DFT results

hydroxylated α-cristobalite SiO₂(101) (single silanols, 4.9 OH/nm²), N atom (in C6H20GeHfN3O3; bonded to 2 C and Hf; one of 3 alike) of the adsorbed product of the step Ge-O-H* + Hf(NMe2)4 → Ge-O-Hf(NMe2)3* + HNMe2 (earlier: GeCl4 binds at O-H and loses Cl as HCl, then H2O replaces the grafted group's Cl with OH, releasing HCl (three times)), 0.61 nm⁻² coverage by r²SCAN ΔSCF on r²SCAN+rVV10 geometries (remark: its lab check passed, but had no case like this; the product may have lower forms) -> N 1s BE (vs. E_vac of the adsorbate-free surface, one-point calibration to experiment) 402.90 eV